compound	space group	method	remark	ΔH<sub>f</sub> [eV per atom]
Hg<sub>4</sub>SnSe<sub>5</sub>	I4/mmm, #139	WC	doubtful: it includes the strain energy of another functional's geometry	-0.36
VNiSb	F-43m	GGA-PBEsol	-	-0.13